We ran rev-vdW-DF2 on an adlayer of tmeda on Ni/Si-terminated NiSi(111) (1.54 nm² cell, tmeda: tetramethylethylenediamine) (remark: not checked against measurements) and found that its mean adsorption energy per adsorbate (negative if bound) (0.6 per nm²) is -1.80 eV, its mean adsorption energy per adsorbate (negative if bound) (1.3 per nm²) is -1.58 eV, its mean adsorption energy per adsorbate (negative if bound) (1.9 per nm²) is -1.33 eV and its mean adsorption energy per adsorbate (negative if bound) (2.6 per nm²) is -1.25 eV.

When an O atom (neighbours In at 2.13 Å (which has 5 O), In at 2.15 Å (6 O), In at 2.19 Å (5 O), Zn at 2.24 Å (4 O)) in amorphous indium gallium zinc oxide with an atomic ratio of In:Ga:Zn = 10:1:1 (defect-free quenched configuration #2) is calculated with r²SCAN ΔSCF (remark: not checked against measurements; a learned potential made the glass), the core-level O 1s binding-energy shift (relative to its element's mean in the defect-free film) is 0.19 eV.

When the band of the C-H stretch of CH bonded to two C and Hf (5 modes per cell) at the reacting site after the step N-H* + HfCp(NMe2)3 → N-Hf(C5H5)(NMe2)2* + HNMe2 on β-Si3N4(0001) with 6.0 NH2 and 6.0 NH per nm² (1.5 nm² cell) is calculated with r²SCAN+rVV10 (remark: such values missed their lab check in r2SCAN+rVV10; the product may have lower forms), the harmonic wavenumber (intensity-weighted mean) is 3228 cm-1, the anharmonic wavenumber (Morse estimate) is 3104 cm-1 and the harmonic wavenumber with D in place of H is 2391 cm-1.

We ran ωB97X-D3(BJ) on gaseous Ga(SH)⁻ (doublet, anion of: (sulfanyl)gallium) and found that its harmonic wavenumber (mode 1 of 3 in ascending order) is 276 cm-1, its harmonic wavenumber (mode 2 of 3 in ascending order) is 488 cm-1 and its harmonic wavenumber (mode 3 of 3 in ascending order) is 2727 cm-1.

We ran r²SCAN ΔSCF on r²SCAN+rVV10 geometries on a C atom (in C5H5; bonded to H and 2 C; one of 4 alike) of reacted ZrCp(NMe2)3 (split into C6H18N3Zr (on Al and O) and C5H5 (on Al)) on bare α-Al2O3(0001) (coverage 0.73 per nm²) (remark: its lab check passed, but had no case like this; other products may be lower) and found that its core-level C 1s binding energy (from the vacuum level of the adsorbate-free surface, calibrated to one measured line) is 288.11 eV.

We ran r²SCAN + T-matrix and Boltzmann transport on a substitutional Zn dopant in Si (charge q = 0, 2S = 2) (remark: this method missed its lab check; leaves out scattering by the defect's spin or reorientation; rough, as it's largely extrapolated to long waves; rough, as its electronic state depends on the k-points; sensitive to a small gap between the defect's levels) and found that its lattice thermal conductivity at 300 K (1e21 defects/cm³) is 26.1 W/(m K).

When wurtzite AlN with B on 16.7% of the cation sites ((0001) film at 0% biaxial strain, one quasi-random Al40B8N48 cell, uniform polarization reversal through the layered hexagonal structure) is calculated with r²SCAN+rVV10 (remark: not checked against measurements), the switching barrier is 364.4 meV per formula unit and the energy of the reversed state relative to the start, with the dopants left in place is 1.4 meV per formula unit.

When Ir on Pt's site beside a vacancy of S in free-standing monolayer 1T-PtS2 is calculated with dielectric-dependent range-separated hybrid r²SCAN (remark: such values missed their lab check), the transition level above valence band (+1/0) is 0.65 eV, the transition level below conduction band (+1/0) is 2.52 eV, the transition level relative to the vacuum level (+1/0) is -6.62 eV, the transition level above valence band (0/-1) is 1.76 eV, the transition level below conduction band (0/-1) is 1.40 eV and the transition level relative to the vacuum level (0/-1) is -5.51 eV.

When the electron-impact fragmentation of GaHF2 gas into the cation GaF2⁺ and the atomic anion H⁻ is calculated with CCSD(T)//ωB97X-D3(BJ) (remark: not checked against measurements), the thermochemical threshold energy at 0 K is 11.97 eV.

We ran RPBE//rev-vdW-DF2 on CCHCHCO* → CHCHC* + CO* on Ir(211) and found that its activation barrier from the adsorbed reactant is 0.43 eV.

We ran HSE06 on r²SCAN geometries on a Zn atom (bonded to 4 O; to 5 O without the defect; 3.96 Å from the defect) at interstitial H (charge -1; as a hydroxyl; nearest metals Ga at 2.3 Å, In at 2.6 Å, In at 2.7 Å, Ga at 2.7 Å and In at 2.9 Å) in amorphous indium gallium zinc oxide with an atomic ratio of In:Ga:Zn = 2:2:1 (remark: such values missed their lab check; a learned potential made the glass; the structure isn't a minimum in HSE06; metals trap two of the electrons, and in HSE06 such forms are almost never as stable as charge +1) and found that its quadrupole coupling C_Q of ⁶⁷Zn is 23.6 MHz.

We ran r²SCAN-D4//ωB97X-D3(BJ) on the SiFClBr + Cl⁻ channel of DEA to gaseous SiFCl2Br (remark: not checked against measurements) and found that its thermochemical threshold energy at 0 K is 1.04 eV.

When gas-phase fragmentation of the BrF5⁻ anion to BrF4⁻ and atomic fluorine is calculated with ωB97M-V//ωB97X-D3(BJ) (remark: not checked against measurements), the dissociation energy at 0 K is 0.82 eV.

We ran DFT (PBEsol) on polar orthorhombic (Pca21) ZrO2 with Si on 6.25% of the cation sites ((001) film at -3% biaxial strain, one quasi-random Zr30Si2O64 cell, uniform polarization reversal with the polar and spacer layers swapping roles) (remark: the same calculation in r2SCAN+rVV10 missed its lab check; real films switch at far lower fields) and found that its intrinsic coercive field from the path's steepest slope (forward) is 12.9 MV/cm and its intrinsic coercive field from the path's steepest slope (backward) is 12.9 MV/cm.

We ran RPBE on rescaled r²SCAN geometries on one additional O atom incorporated in an amorphous Ru37Ta37N26 matrix (mean over cells, most stable site half filled in equilibrium with ideal triplet O2 gas) (remark: not checked against measurements; a learned potential made the glass) and found that its log10 of the gas pressure in bar (25 °C) is -82.1, its log10 of the gas pressure in bar (100 °C) is -63.6 and its log10 of the gas pressure in bar (400 °C) is -31.1.

When an isolated As⁰–Kr⁰ atom pair (lowest electronic state found, relative to the separated-atom limit) is calculated with scalar-relativistic LDA (remark: not checked against measurements), the interaction energy (1.3 Å apart) is 44.30 eV, the interaction energy (1.4 Å apart) is 29.78 eV, the interaction energy (1.5 Å apart) is 20.00 eV, the interaction energy (1.6 Å apart) is 13.44 eV, the interaction energy (1.8 Å apart) is 6.123 eV and the interaction energy (2 Å apart) is 2.904 eV.

We ran r²SCAN+rVV10 on Rh_1 on clean ZrN(100) (remark: this method missed its lab check on barriers; the program warned about an electronic state) and found that its hopping diffusion barrier in the easiest direction is 0.845 eV.

When a Sn-on-Si substitution in zinc-blende Ge0.5Si0.5 (No. 216) (Δμi = 0 for all elements, relative to the elemental phases) is calculated with r²SCAN with HSE06 band edges (remark: not checked against measurements), the formation energy with Fermi level in mid gap is 0.39 eV and the most stable charge with Fermi level in mid gap is 0.00 e.

We ran DLPNO-CCSD(T)/CBS//B3LYP-D4 plus ωB97M-V/SMD solvation with no outer waters on the coupled transfer of 2 e⁻ and 2 H⁺ to the [SbF2(OH)4]⁻ anion in water to form [SbF2(OH)2]⁻ plus 2 H2O (remark: the same calculation in ωB97M-V/SMD missed its lab check; the method's mean absolute error on like measurements is 0.29 V) and found that its standard reduction potential vs SHE is 0.46 V.

We ran HSE06 on r²SCAN geometries on an O atom (bonded to 1 In, 1 Ga and 2 Zn at 1.90 to 2.23 Å) in amorphous indium gallium zinc oxide with an atomic ratio of In:Ga:Zn = 3:1:2 (defect-free quenched configuration #7) (remark: such values missed their lab check; a learned potential made the glass) and found that its quadrupole coupling C_Q of ¹⁷O is 1.95 MHz.

When an O atom (bonded to 1 In, 1 Ga and 1 Zn; 2.94 Å from the defect) at an O vacancy (charge 0; the missing O was bonded to 2 In, 1 Ga and 1 Zn; nearest metals In at 1.4 Å, Ga at 1.6 Å, In at 2.5 Å, Zn at 2.6 Å and Ga at 3.7 Å) in amorphous In-Ga-Zn oxide (In:Ga:Zn = 1:3:2) is calculated with r2SCAN meta-GGA (remark: such values missed their lab check; a learned potential made the glass), the quadrupole coupling C_Q of ¹⁷O is 4.97 MHz and the field-gradient asymmetry η is 0.26.

When HI adsorbed on Si-terminated tetragonal WSi2(112) is calculated with rev-vdW-DF2 (remark: some starts fell apart, so it may be short-lived), the I-H bond length within the adsorbate is 1.68 Å.

When In-doped Si3Ge (P-4m2, 1.04% of Si sites substituted, 3.8×10²⁰ cm⁻³) (ordered alloy, periodic array of neutral dopants, site beside 2 Si and 2 Ge, at the undoped r2SCAN lattice, site symmetry mm2, no spin-orbit coupling) is calculated with r2SCAN meta-GGA (remark: the same calculation in HSE06 missed its lab check; another form is close in energy, and other methods may prefer it), the optical effective mass of the holes is 0.353 m_e and the unscreened plasma energy is 1.21 eV.

When Co at the Σ5 (310)[001] symmetric tilt grain boundary in fcc Rh (substituting for Rh, 1.09 solute atoms per nm²) is calculated with LDA + Landauer transport (remark: the same calculation in r2SCAN missed its lab check on pure metals' clean boundaries; what a magnetic solute adds depends strongly on the functional; may not be converged), the specific resistance of one spin channel alone (spin up) is 1.06 fΩ m² and the specific resistance of one spin channel alone (spin down) is 1.08 fΩ m².